Computed values

At the r²SCAN level, RbAl2F7 in P2/c (element: Al) shows an electric field gradient Vzz at the Al site of -1.31 10²¹ V/m², an Al quadrupolar asymmetry parameter ηQ of 0.02, a CQ(²⁷Al) of 4.66 MHz and a ν_NQR of the highest-frequency ²⁷Al line of 1.40 MHz.